DFT results

Task: estimate the r2SCAN + SOC result for p-type conduction in Pb8InRb5 (R-3m) (remark: The undoped crystal's own electrons and holes change the coefficient by 10 μV/K or more up to 10¹⁹ per cm³ at 600 K and up to 10²⁰ at 900 K, and the second set's often at heavier doping and lower temperature too. Those values hang on the gap, and on giving electrons and holes the same relaxation time. r2SCAN usually makes a gap too narrow. HSE06 gives these bands a gap of 0.51 eV).
Answer: Seebeck coefficient at 300 K (doping 1e+18 per cm³) 557 μV/K, Seebeck coefficient at 300 K (doping 1e+19 per cm³) 361 μV/K, Seebeck coefficient at 300 K (doping 1e+20 per cm³) 176 μV/K and Seebeck coefficient at 300 K (doping 1e+21 per cm³) 35 μV/K